First-principles data

monoclinic HfO$_2$ (space group P2$_1$/c), $\mathrm{Si_{Hf}}$–$\mathrm{Mg_{Hf}}$, charge -2, atom: Mg with 6 O at 1.98 to 2.19 Å, part of the defect by r2SCAN → net Bader charge on Mg in the ground state 1.70 e
wurtzite AlN co-doped with Zn (16.7% of cation sites) and Zr (16.7% of cation sites), (0001)-oriented film at -3% biaxial strain, single Al$_{32}$Zn$_8$Zr$_8$N$_{48}$ special quasirandom structure by LDA (remark: the same calculation in r2SCAN+rVV10 missed its lab check) → in-plane optical dielectric constant (perpendicular to c) 5.72, ε∞ (E ∥ c) 5.96
AlCl3/NiAl(110) with mixed Al/Ni termination by rev-vdW-DF2 (remark: this method missed its lab check on binding energies) → adsorption free energy in the harmonic approximation at 200 °C and 10 Pa -0.45 eV, adsorption free energy in the harmonic approximation at 300 °C and 10 Pa -0.20 eV, adsorption free energy in the harmonic approximation at 400 °C and 10 Pa 0.04 eV
interstitial H near the Si$_3$N$_4$/Al$_{0.25}$Ga$_{0.75}$N interfaces on both polar faces, 1.4 Å into the amorphous Si3N4 from interface 1, the metal face, (0001), of Al0.25Ga0.75N against Si3N4, bonded to 1 N at charge +1, bonded to 1 Si at charge -1 by TASK (remark: one site in one model; the defect moves or rebonds away from this site; the same calculation in HSE06 missed its lab check) → thermodynamic charge transition level ε(+1/-1) referenced to the Al$_{0.25}$Ga$_{0.75}$N valence band maximum 2.55 eV
p(2×1)-O/Mo(110) (0.5 ML, threefold hollow), C atom (in C4H10Al; bonded to 3 H and C; one of 2 alike) of reacted AlEt3 (split into C4H10Al (on O) and C2H5 (on Mo)), coverage 0.89 × 10¹⁴ cm⁻² by r2SCAN on r2SCAN+rVV10 geometries (remark: other products may be lower) → net Bader charge of the carbon atom in the ground state -0.01 e, final-state Bader charge of C, including the core-hole charge -1.08 e, screening electrons gained by the adsorbate with the core hole (Bader count, which overstates charge transfer) 0.31
am-InGaZnO$_4$, Ga atom (bonded to 4 O; 3.43 Å from the defect) at interstitial H (charge -1; as a hydroxyl; nearest metals Zn at 2.2 Å, Zn at 2.4 Å, In at 2.8 Å, Ga at 2.9 Å and Zn at 3.1 Å) by r2SCAN (remark: such values missed their lab check; a learned potential made the glass; metals trap two of the electrons, and in HSE06 such forms are almost never as stable as charge +1; includes a lasting rearrangement of the glass) → C_Q(⁷¹Ga) -13.8 MHz, quadrupolar asymmetry 0.35
Pca2₁ HfO$_2$ with 3.12% Ca on cation sites, compensated by vacancies on 1.56% of O sites, (111) film, ε$_{xx}$ = ε$_{yy}$ = -1%, single SQS cell (Hf$_{31}$CaO$_{63}$), lowest unconstrained switching pathway found, 32 f.u. switched by r2SCAN (remark: not checked against measurements) → activation barrier for ferroelectric switching 40.1 meV per formula unit
EtOH adsorbed on amorphous SiO2 with 4.1 Si-CH3 per nm², non-dissociative adsorption, θ = 0.69 nm⁻² by RPA@PBEsol//r2SCAN+rVV10 (remark: not checked against measurements; one small patch, and a learned potential made the glass) → ΔE$_{ads}$ (negative means binding) -0.34 eV
dissociation of an isolated SnI$_2$ molecule into SnI and I⁻ upon capture of a free electron by PBE0-D3(BJ)//ωB97X-D3(BJ) (remark: not checked against measurements) → 0 K thermochemical limit for the reaction -0.28 eV
the gas-phase dissociative electron attachment e⁻ + acnac → CH3C(O)CHC(CH3)NCH2 + H⁻, parent molecule: the neutral radical of the 4-methylamino-3-penten-2-onato ligand by CCSD(T)//ωB97X-D3(BJ) (remark: not checked against measurements) → 0 K thermochemical limit for the reaction 1.16 eV
In-Ga-Zn oxide (amorphous, 2:1:3 metal atomic ratio), O atom (bonded to 3 In and 1 Zn; 3.08 Å from the defect) at an O vacancy (charge +2; the missing O was bonded to 2 In and 2 Zn; nearest metals Zn at 2.5 Å, Zn at 2.5 Å, In at 2.5 Å, In at 3.0 Å and Zn at 3.1 Å) by r2SCAN (remark: such values missed their lab check; a learned potential made the glass) → oxygen-17 quadrupolar coupling C_Q 3.86 MHz, quadrupolar asymmetry 0.35
rutile SnO$_2$ (space group P4$_2$/mnm), $\mathrm{Zn_{Sn}}$–$\mathrm{N_{O}}$, charge +3, atom: N with 2 O at 1.28 Å, part of the defect by r2SCAN → net Bader charge on N in the ground state 0.60 e
AlMe2Cl adsorbed on AlN(10-10), with one NH2 on each top Al and one H on each top N, coverage 1.08 per nm², intact by ωB97M-V//r2SCAN+rVV10 (remark: not checked against measurements; counts from the monomer, though the vapour can be largely dimers) → ΔE$_{ads}$ (negative means binding) -1.83 eV
In-Ga-Zn oxide (amorphous, 4:2:3 metal atomic ratio), Ga atom (bonded to 4 O; 3.28 Å from the defect) at an O vacancy holding two H (charge 0; as two H on metals; the missing O was bonded to 3 In; nearest metals In at 1.9 Å, In at 2.2 Å, In at 2.3 Å, Zn at 2.9 Å and Zn at 3.2 Å) by r2SCAN (remark: not checked against measurements; a learned potential made the glass; with the core hole its sign may differ) → initial-state Ga 1s core-level binding energy shift relative to the Ga average in the defect-free film 0.04 eV, defect-induced initial-state shift in the Ga 1s binding energy of the same atom -0.08 eV
NH$_2$/OH/NH-terminated amorphous Si$_2$N$_2$O (1.7, 3.4 and 3.4 groups/nm², respectively), reaction O-H* + Ru(EtCp)2 → O-Ru(EtCp)* + EtCpH (Ru(EtCp)2 = bis(ethylcyclopentadienyl)ruthenium), surface cell area 1.18 nm² by optB88-vdW//r2SCAN+rVV10 (remark: not checked against measurements; its edge-sharing tetrahedra may be unusually reactive; one patch of a glass that a learned potential made; the slab has a lower form) → E(adsorbed products) − E(separated reactants) 0.15 eV, energy of the separated products relative to the separated reactants 1.82 eV, reaction energy from the separated reactants to the separated products, with the surface annealed 1.74 eV, byproduct desorption energy, E$_{des}$ 1.67 eV
polar orthorhombic (Pca21) Hf0.5Zr0.5O2 with Sc on 12.5% of the cation sites and Ta on 12.5% of the cation sites, stress-free, one quasi-random Hf12Zr12Sc4Ta4O64 cell, uniform polarization reversal with the polar and spacer layers swapping roles by PBEsol (remark: the same calculation in r2SCAN+rVV10 missed its lab check; another path to the same state is lower; real films switch at far lower fields) → forward-switching intrinsic E$_c$, from the steepest gradient of the energy–polarization path 13.5 MV/cm, intrinsic coercive field from max. dE/dP along the path, backward switching 14.1 MV/cm
extra O atom at an interstitial site in a stack of monoclinic HfO$_2$(010) between TiN(001) electrodes, distance to the outermost electrode plane 2.1 Å, interface 1, sheet density 9.4×10¹³ cm⁻² by LAK (remark: one site in one model; the defect moves or rebonds away from this site; includes another atom's leaving its site) → number of electrons transferred from the defect to the electrode (Bader) -0.93, Bader charge of the O atom -1.35 e
4H-SiC, substitutional vanadium on the C site, 4H polytype, quasi-cubic C site, neutral charge state with 3 unpaired electrons, V relaxed off-site into an interstitial–vacancy-like pair, directionally averaged by r2SCAN + T-matrix and Boltzmann transport (remark: this method missed its lab check; leaves out scattering by the defect's spin or reorientation) → lattice thermal conductivity κ$_L$ (300 K, 1e17 defects/cm³) 427 W/(m K), lattice component of the thermal conductivity at room temperature with 1 × 10¹⁸ defects per cm³ 411 W/(m K), lattice thermal conductivity κ$_l$ (300 K, 1e19 defects/cm³) 324 W/(m K), k$_{ph}$ (300 K, defect conc. 1e20 cm⁻³) 170 W/(m K)
monoclinic (P21/c) ZrO2 with Mg on 3.12% of the cation sites and compensating vacancies on 1.56% of the O sites, clamped to the polar phase's (001) plane at -2% biaxial strain, in its own lowest orientation, one quasi-random Zr31MgO63 cell by r2SCAN+rVV10 → monoclinic angle β 97.9 degrees, volume/cation 34.03 Å3, average biaxial film stress σ$_f$ (compressive negative) -9.4 GPa
Pca2₁ HfO$_2$ with 12.5% Ti on the cation sites, (111)-oriented film at -2% biaxial strain, single Hf$_{28}$Ti$_4$O$_{64}$ special quasirandom structure by r2SCAN+rVV10 → CN_eff(Ti) 6.4, average bond length l$_{av}$ of Ti 2.019 Å, CN_eff(Hf) 6.8, average bond length l$_{av}$ of Hf 2.113 Å, CN_eff(O) 3.4, average bond length l$_{av}$ of O 2.097 Å
gas-phase reaction MoOF4 + Si(OOH)(OSiH3)3 → MoO(OOSi(OSiH3)3)F3 + HF, second reactant: a molecular model of a hydroperoxide; surface modeled: silica by ωB97X-D3(BJ) → H-F distance (new bond, second product) 0.93 Å, Mayer bond order of the second product's new hydrogen–fluorine bond 0.97
initially clean diamond(100)-(2×1) with symmetric dimers after adsorption of 15.8 F atoms per nm², removal of one surface atom as CF2(g), 1.01 nm² supercell by RPBE//r2SCAN+rVV10 (remark: not checked against measurements; an upper bound; r2SCAN+rVV10's magnetism here may be an artefact) → removal energy at the easiest site found, with any ligands taken from the surface 6.13 eV
rutile cell of 8 TiO$_2$ formula units with 2 Ti replaced with Sc and 1 O atom removed, (101) film strained to lattice-match SnO$_2$, minimum-energy configuration among those sampled, P1 space group, ideal rutile coordinate system by PBEsol (remark: the same calculation in PBEsol on the r2SCAN+rVV10 structure missed its lab check) → optical relative permittivity parallel to a 5.56, ε$_∞$ (E ∥ b) 5.58, optical permittivity ε$_∞$ along c 6.38
gaseous LaCl2(OH) by PBE0-D3(BJ) → coordination bond length La-Cl, central atom to ligand 2.609 Å, coordination bond length La-O, central atom to ligand 2.085 Å, IAO net atomic charge on the central lanthanum atom 1.26 e, q$_{Bader}$(La), central atom 2.15 e